When the reaction SiCl3N(CH3)2* → N(CH3)2* + SiCl3* on Ni/Si-terminated NiSi(010) (axes b < a < c) is calculated with harmonic transition-state theory on r2SCAN+rVV10//rev-vdW-DF2 (remark: the same calculation in rev-vdW-DF2 missed its lab check on barriers; a lower path, on which other bonds change too, may exist; only an estimate, as no saddle converged), the log10 of the forward rate constant in s⁻¹ (200 °C) is 8.9, the log10 of the forward rate constant in s⁻¹ (300 °C) is 9.3, the log10 of the forward rate constant in s⁻¹ (400 °C) is 9.6, the log10 of the backward rate constant in s⁻¹ (300 °C, per site at unit coverages) is -0.7 and the log10 of the reaction probability per collision from the gas (300 °C) is -1.8. When the gas-phase ligand exchange PtH2(MeCp)(CH3) + BH3 → PtH3(MeCp) + BH2CH3 is calculated with ωB97X-D3(BJ), the reaction entropy at 298 K and 1 bar is 25.9 J/(mol K) and the zero-point contribution to the reaction enthalpy is 1.3 kJ/mol. When a wurtzite Al0.67Sc0.33N(0001) film sandwiched between Ti-terminated TiN(111) electrodes under short-circuit conditions (8 cation planes thick, ordered alloy with zigzag chains of the rarer cation, rock-salt TiN strained to fit the film, single domain, with Ga in place of all the outermost cations at its top interface) is calculated with PBEsol on r2SCAN+rVV10 geometries (remark: not checked against measurements; the electrode is strained by up to 5.6%; an interface reacted; carriers spilled into the film in r2SCAN+rVV10, so barriers and fields reflect a pinned band edge, not the interface; such voltages were far off in lab checks, mostly with the wrong sign), the built-in voltage (top electron barrier minus bottom, at zero displacement field) is -1.04 V. We ran HSE06//r2SCAN+rVV10 on initially bare GaAs(110), after adsorbing 2.2 O per nm² (1.35 nm² cell) (remark: a rebuilt layer, which a real surface needn't reach; r2SCAN+rVV10 missed its lab check on level shifts) and found that its highest occupied level of the slab's upper half (relative to vacuum) is -5.21 eV and its lowest unoccupied level of the slab's upper half (relative to vacuum) is -3.68 eV.